Task: estimate the r2SCAN+rVV10 result for the band of the antisymmetric N-H stretch of weakly hydrogen-bonded NH2 bonded to Si (5 modes per cell) at the reacting site before the step Ru(dmbd)(CO)3 → Ru(dmbd)(CO)2* + CO (dmbd = 2,3-dimethylbutadiene) on (0001) surface of β-Si3N4 bearing 6.0 NH2 and 6.0 NH per square nanometer (computational cell 1.5 nm² in area) (remark: such values missed their lab check in r2SCAN+rVV10; rough for a hydrogen-bonded group).
Answer: Morse-corrected vibrational frequency 3441 1/cm

Q: What does r2SCAN with semicore states give for a Zn atom (bonded to 4 O at 1.96 to 2.03 Å) in indium zinc oxide (amorphous, 2 In per 1 Zn) (defect-free, melt-quenched sample 8) (remark: such values missed their lab check; a learned potential made the glass)?
A: The zinc-67 quadrupolar coupling C_Q is 12.7 MHz.

Task: estimate the PW6B95-D3(BJ)//ωB97X-D3(BJ) result for the In(OH)2F···H2O precursor complex on the gas-phase protolysis pathway to In(OH)3 + HF (spin multiplicity 1) (remark: not checked against measurements).
Answer: H_rel (298 K, separated reactants as zero) -70.4 kJ/mol

Q: What does r2SCAN molecular dynamics give for one impact of a neutral 25 eV Ar atom on Si(111) fully capped with H on top Si sites, 5.2 nm⁻² of which have been exchanged for Br (polar angle 0°, aim 0.1 Å from highest Si, trajectory clearing H at 1.5 Å above the top by 0.11 Å and Si at the top by 0.10 Å, T_slab = 0 K, depth origin at the host's highest atom, positive downward) (remark: one trajectory, not a mean)?
A: The rise in potential energy 35.3 fs into the simulation is 10.21 eV, the rise in potential energy 47.2 fs into the simulation is 11.89 eV, the rise in potential energy 154.3 fs into the simulation is 17.46 eV, the rise in potential energy 260.7 fs into the simulation is 12.48 eV, the rise in potential energy 300.9 fs into the simulation is 11.44 eV and the rise in potential energy 357 fs into the simulation is 9.45 eV.

Q: What does DFT (PBEsol) give for the band of the O-H stretch of weakly hydrogen-bonded OH bonded to two Al (the higher in wavenumber of 2 such; one mode per cell) at the reacting site before the step O-SiMe3* + AlMe3 → O-AlMe2* + SiMe4 (earlier: SiMe3(NMe2) binds at O-H and loses NMe2 as HNMe2) on hydroxyl-covered (0001) face of alpha-Al2O3 with 15.3 bridged OH groups/nm² (computational cell 1.4 nm² in area) (remark: such values missed their lab check in r2SCAN+rVV10)?
A: The harmonic frequency is 3744 1/cm.

Q: What does r2SCAN meta-GGA give for an ordered alloy with B on 1 of 8 Al sites in AlN (P63mc) (wurtzite structure, neutral Al7BN8 cell of symmetry P3m1, in shear on (10-10) along [-12-10], other stresses relaxed) (remark: the structure may change to another form before the highest stress)?
A: The E_strain at shear strain γ = 16.5% is 91.7 meV atom⁻¹, the E_strain at shear strain γ = 20% is 126.0 meV atom⁻¹ and the E_strain at shear strain γ = 23.5% is 162.2 meV atom⁻¹.

Task: estimate the r2SCAN meta-GGA result for an O atom (bonded to 3 Ga; 2.73 Å from the defect) at an O vacancy (charge +2; the missing O was bonded to 1 In and 2 Ga; nearest metals Ga at 2.0 Å, In at 2.0 Å, Ga at 3.0 Å, Ga at 3.1 Å and Ga at 3.5 Å) in amorphous mixed oxide of indium, gallium and zinc in the atomic proportions 2:3:1 (remark: such values missed their lab check; a learned potential made the glass; the sign means little, as η is near 1).
Answer: ¹⁷O quadrupole coupling C_Q (eQV_zz/h) 2.72 MHz and electric field gradient asymmetry parameter 0.96

Task: estimate the transition-state theory on HSE06-D3(BJ)//r2SCAN+rVV10 result for the reaction O-H* + SnBr4 → O-SnBr3* + HBr (first ligand exchange) on α-cristobalite SiO2(101) at a hydroxyl coverage of 4.9 nm⁻² (one OH per silanol Si) (simulation box cross-sectional area: 1.63 nm2) (remark: r2SCAN+rVV10 missed its lab check on barriers; the products lie above the transition state).
Answer: log10(r/s⁻¹) per free site from the gas at 1 Torr and 100 °C -3.0, log10(r/s⁻¹) per free site from the gas at 1 Torr and 200 °C -2.6, log10(r/s⁻¹) per free site from the gas at 1 Torr and 300 °C -2.4, log10(r/s⁻¹) per free site from the gas at 1 Torr and 400 °C -2.2, log10 of the first-order rate constant in s⁻¹ for barrier crossing from the adsorbed state at 100 °C 1.1 and log10 of the first-order rate constant in s⁻¹ for barrier crossing from the adsorbed state at 200 °C 3.3

Q: What does rev-vdW-DF2 give for N absorbed interstitially just beneath the RhAl(110) surface with Al/Rh termination (1.3 N nm⁻², minimum-energy subsurface site no deeper than 2.15 Å) (remark: this method missed its lab check on pure metals)?
A: The E_abs = E(host + N) − E(host) − [E(NH3, gas) − 3/2 E(H2, gas)] is 2.50 eV and the E − E(N on surface) is 1.44 eV.

Q: What does optB88-vdW//rev-vdW-DF2 give for N(CH3)2 ligand loss, Al(N(CH3)2)2(C5H4Et)(ads) → Al(N(CH3)2)(C5H4Et)(ads) + N(CH3)2(ads), on the mixed Al/Ru-terminated RuAl(110) surface (remark: the same calculation in rev-vdW-DF2 missed its lab check; an adsorbate's ring lies on the surface, and has nearly left its metal)?
A: The forward activation barrier from the adsorbed reactant is 1.27 eV.

Task: estimate the r2SCAN on HSE06 geometries result for the zinc interstitial in zinc-blende Si0.5Ge0.5 (F-43m, No. 216) (an ordered alloy, charge +1, spin 1/2, about Td symmetry, nucleus: Ge with 4 Si at 2.40 to 2.47 Å and 1 Zn at 2.83 Å, 2.83 Å from the atom with the most spin, mean of 6 alike) (remark: the isotropic part lacks core polarization).
Answer: isotropic component of the germanium-73 hyperfine tensor -12.8 MHz and anisotropic ⁷³Ge hyperfine coupling constant b (A∥ = a + 2b) -0.27 MHz

Q: What does PBEsol on rescaled r2SCAN geometries give for a free-standing 0.67 nm thick (100) film of niobium monophosphide (I41md, No. 109) (thickness: 4 atomic layers, adsorbate: N (ordered, top side only), coverage: 2.6 atoms/nm²) (remark: this method missed its lab check on elements' work functions)?
A: The average work function of the top and bottom surfaces is 4.86 eV.

Q: What does r2SCAN meta-GGA give for F trapped at a vacancy of Ni in nickel disilicide (Fm-3m, No. 225) (F neighboring 2 Si, after a single Si hop from its own site to one normally held by Ni) (remark: not checked against measurements)?
A: The binding energy Eb between the vacancy and the F interstitial (zero-point vibrations omitted, positive if binding is favourable) is 0.92 eV and the interstitial F–vacancy binding energy including zero-point energy (positive = attractive) is 0.90 eV.

Q: What does HSE06 hybrid DFT give for Sc on Hf's site next to Ta on Hf's site in monoclinic HfO2 (P21/c) (in its lowest form at each charge) (remark: not checked against measurements)?
A: The lowest eigenvalue of the elastic dipole tensor in charge state 0 (positive for lattice expansion) is -6.8 eV, the second-largest principal component of the elastic dipole tensor for charge state 0 (positive if the defect expands the lattice) is -4.6 eV and the highest principal component of the elastic dipole tensor, P_max (charge state 0, positive for expansion of the host) is -4.3 eV.

Q: What does r2SCAN meta-GGA give for an O atom (bonded to 4 In; 3.17 Å from the defect) at an O vacancy with one H 2.3 Å away (charge -1; as H on metal; the missing O was bonded to 1 In and 2 Zn; the metals nearest to the vacant site are Zn at 1.5 Å, Zn at 1.6 Å, In at 1.8 Å, In at 3.0 Å and In at 3.7 Å) in indium zinc oxide (amorphous, 5 In per 1 Zn) (remark: such values missed their lab check; a learned potential made the glass; it may ionize in a larger cell; metals trap two of the electrons, and in HSE06 such forms are almost never as stable as charge +1)?
A: The ¹⁷O quadrupole coupling C_Q (eQV_zz/h) is 1.78 MHz and the electric field gradient asymmetry parameter is 0.52.

Q: What does rev-vdW-DF2 give for the elementary step MoO2Br2(ads) + SiCl3(ads) → MoO2Br(ads) + SiBrCl3(ads) on Mo/Si-terminated tetragonal MoSi2(110) (remark: this method puts whole depositions too far uphill)?
A: The reaction energy with each species adsorbed separately is 0.50 eV.

Q: What does TASK on r2SCAN+rVV10 geometries give for a shorted metal-ferroelectric-metal structure of Pca2_1 HfO2(111) with Ru(0001) as top and bottom electrodes (6 cation planes thick, hcp Ru strained to fit the film, abrupt single-domain model, polarization counted from cubic fluorite, with 1/2 H added for each outermost cation at its top interface, polarized away from the top interface) (remark: not checked against measurements)?
A: The shift in the top-electrode electron injection barrier, referenced to the stoichiometric interface is 0.21 eV.

Q: What does r2SCAN ΔSCF on r2SCAN+rVV10 geometries give for a C atom (bonded to H, 2 C and Ru; one of 4 alike) of intact adsorbed Ru(EtCp)2 on uncovered (110) face of molybdenum (adsorbed at a surface density of 0.89 × 10¹⁴ per cm²) (remark: not checked against measurements; partly dissociated, with a bond stretched by over 18%)?
A: The initial-state part of the C 1s shift (relative to C bonded to H, 2 C and Ru in gaseous Ru(EtCp)2, a mean over 4 such atoms, after adding the adsorbate-free surface's work function) is 1.53 eV.

Q: What does r2SCAN meta-GGA give for an O atom (bonded to 3 In and 1 Ga; 3.79 Å from the defect) at two interstitial H from a split H2 (charge 0; as one H on metal and a hydroxyl; the metals nearest to either H are In at 1.9 Å, In at 2.0 Å, In at 2.5 Å, In at 2.6 Å and In at 2.7 Å) in amorphous In-Ga-Zn oxide (In:Ga:Zn = 10:1:1) (remark: such values missed their lab check; a learned potential made the glass)?
A: The ¹⁷O quadrupole coupling C_Q (eQV_zz/h) is 2.92 MHz and the electric field gradient asymmetry parameter is 0.18.

Task: estimate the ωB97M-V/SMD//B3LYP-D4 result for the aqueous cleavage of the Si-N bond of Si(OH)2F-NHSiH3 (a cluster model of silicon nitride) by the HO2⁻ anion with its O-O bond intact (3 extra explicit H2O, [etchant] = 1 M, associative pathway) (remark: this method missed its lab check).
Answer: electronic energy of the pre-reaction complex with respect to the separated reactants -84.7 kJ/mol, TS1 electronic energy relative to the free reactants (Si-O bond forms) -66.9 kJ/mol, electronic energy of formation of the first intermediate (adduct) from the isolated reactants -96.1 kJ/mol, electronic energy of TS2 (H transfer) relative to the separated reactants -52.0 kJ/mol, electronic energy of the addition intermediate Int2 relative to the separated-reactant asymptote -59.6 kJ/mol and electronic energy of TS3 (Si-N bond cleavage) relative to the separated reactants -46.0 kJ/mol

Q: What does DD-r2SCAN + one-dimensional multiphonon theory with HSE06 coupling give for interstitial N in HfZrO4 (Pc) (net spin 1 μB at charge -2 and 0 μB at charge -3) (remark: one charge is never the lowest (negative U); the same atoms are lower as another defect; such values missed their lab check badly, and real capture can be far faster)?
A: The direct multiphonon electron capture cross-section at 300 K, charge state -2 is 7.5e-23 cm².

Task: estimate the HSE06 hybrid DFT result for Ru on Ti's site in rutile TiO2 (P42/mnm) (charge +1, spin 3/2, about D2h symmetry, nucleus: Ti with 6 O at 1.90 to 2.00 Å, 3.01 Å from the atom with the most spin, mean of 2 alike) (remark: hardly checked against measurements for such a metal).
Answer: ⁴⁷Ti isotropic hyperfine coupling constant -3.50 MHz and dipolar hyperfine constant T for ⁴⁷Ti (A∥ = a_iso + 2T) -0.45 MHz

Task: estimate the r2SCAN+rVV10 result for the manganese interstitial in α-germanium monoselenide (Pnma, No. 62) (remark: this charge state isn't settled).
Answer: shortest Mn–Se separation, defect charge +2 2.47 Å, shortest Mn–Se separation, defect charge 0 2.44 Å and shortest Mn–Ge separation, defect charge -1 2.43 Å

Task: estimate the PBEsol ΔSCF on r2SCAN+rVV10 geometries result for a Cl atom (bonded to Ti, and to 2 Co of the surface; one of 2 alike) of intact adsorbed TiCl4 on uncovered (0001) face of cobalt (adsorbed at a surface density of 1.19 × 10¹⁴ per cm²) (remark: its lab check passed, but had no case like this).
Answer: Cl 2p3/2 core-level binding energy relative to EF (calibrated against one experimental peak) 198.96 eV

Q: What does G0W0@ωB97X-D3(BJ)//ωB97X-D3(BJ) give for gaseous RuMe3 (name: trimethylruthenium) (remark: not checked against measurements)?
A: The vertical ionization energy from occupied level 1 (counted from the HOMO, degenerate levels as one) is 7.7 eV, the vertical ionization energy from occupied level 2 (counted from the HOMO, degenerate levels as one) is 8.1 eV, the vertical ionization energy from occupied level 3 (counted from the HOMO, degenerate levels as one) is 8.3 eV, the vertical ionization energy from occupied level 4 (counted from the HOMO, degenerate levels as one) is 9.9 eV, the vertical ionization energy from occupied level 5 (counted from the HOMO, degenerate levels as one) is 10.2 eV and the vertical ionization energy from occupied level 6 (counted from the HOMO, degenerate levels as one) is 10.5 eV.

Q: What does DD-RSH-CAM + a hydrogenic model with r2SCAN's band mass give for the lithium interstitial in luzonite-type Ga0.75Al0.25As (chemically ordered alloy) (remark: a lower state may be missing; this method missed its lab check)?
A: The donor level (0/+1) above Ev is 1.89 eV and the donor level (0/+1) below Ec is 0.00 eV.

Task: estimate the r2SCAN meta-GGA result for a Zn atom (bonded to 4 O; 3.78 Å from the defect) at interstitial H (charge +1; as a hydroxyl; nearest metals Zn at 2.2 Å, Zn at 2.3 Å, Zn at 2.5 Å, Zn at 2.8 Å and Zn at 2.9 Å) in amorphous In-Zn oxide (In:Zn = 1:5) (remark: such values missed their lab check; a learned potential made the glass).
Answer: zinc-67 quadrupolar coupling C_Q 18.2 MHz and electric field gradient asymmetry parameter 0.25

Task: estimate the ωB97M-V/SMD//B3LYP-D4 with no outer waters result for [Ru(C2HO4)(H2O)5]+ in water (octahedral, singlet, ligand bound by 1 carboxyl O, protonated at carboxyl O; ligand, in any protonation state: oxalate).
Answer: Ru–O(carboxyl) Wiberg bond index 0.35, lowest Wiberg index between ruthenium and an aqua ligand 0.27 and maximum ruthenium–water bond order (Wiberg) 0.31

Q: What does HSE06 on r2SCAN geometries give for an O atom (bonded to 3 In and 1 Zn; 2.69 Å from the defect) at interstitial H (charge +1; as a hydroxyl; nearest metals In at 2.6 Å, In at 2.6 Å, Ga at 2.6 Å, Ga at 2.7 Å and In at 3.0 Å) in amorphous mixed oxide of indium, gallium and zinc in the atomic proportions 3:2:1 (remark: such values missed their lab check; a learned potential made the glass; the sign means little, as η is near 1)?
A: The ¹⁷O quadrupole coupling C_Q (eQV_zz/h) is -3.18 MHz.

Task: estimate the harmonic transition-state theory on rev-vdW-DF2 result for CH2C(CH2)NCHCH_ad → CH2C(CH2)N_ad + C2H2_ad on NiSi(010) (Ni/Si-term., b < a < c) (remark: this method missed its lab check on barriers).
Answer: log10 of the rate constant of the forward reaction in s⁻¹ at 200 °C 4.7, log10 of the rate constant of the forward reaction in s⁻¹ at 300 °C 6.0, log10 of the rate constant of the forward reaction in s⁻¹ at 400 °C 7.0 and log10 of the reverse rate coefficient in s⁻¹ per surface site at 300 °C, for unit coverages of the reacting species 4.0

Task: estimate the PBE0-D3(BJ) on r2SCAN+rVV10 geometries result for the reaction Si-CH3 + CH3OH → Si-OCH3 + CH4 of one molecule with one Si-CH3 bond in organosilicate glass (SiCOH) in porous form (methyl:Si = 2:3, cell formula Si27C18O45H54) (one bond chosen as representative, 1.84 Å long, coordination 3 O + 1 C at the attacked Si and 3 H + 1 Si at the leaving C, angles to the bond at that C 111°, 111°, 111°) (remark: not checked against measurements; the glass is a bond-switching model).
Answer: energy of the molecular precursor state relative to the gas-phase molecule plus the empty glass -0.47 eV

Q: What does r2SCAN + T-matrix and Boltzmann transport give for a substitutional chlorine impurity at the carbon site in 4H-carborundum (4H structure, hexagonal C lattice site, charge-neutral, spin moment 1 μB, orientation-averaged) (remark: this method missed its lab check; leaves out scattering by the defect's spin or reorientation)?
A: The defect concentration at which κ_latt(300 K) is 10% below its defect-free value is 5.2e+18 cm⁻³ and the defect concentration at which κ_latt(300 K) is 50% below its defect-free value is 1.1e+20 cm⁻³.